RbScF4 [Pmmn, #59] by DFT-HSE06 -> calculated electronic band gap 8.59 eV
CeHf3O8 [P1, #1] by DD-r2SCANH with spin-orbit coupling -> calculated electronic band gap 3.92 eV